Computed values

We ran DFT (PBEsol) on monoclinic ScBiO3 [Cc, No. 9] (-1.5% biaxial strain in the (100) plane) and found that its strain energy per atom is 3.712 meV atom⁻¹ and its average of the two in-plane principal stresses (tension taken as positive) is -3.013 GPa.
We ran DFT (PBEsol) on tetragonal BaMn2Sn2 [I4/mmm, No. 139] (+2.25% shear strain between [100] and [001]) (remark: doubtful: a reported test of magnetic order or of stability may not show what is said of it) and found that its strain energy per atom is -1.304 meV atom⁻¹ and its shearing stress is -0.271 GPa.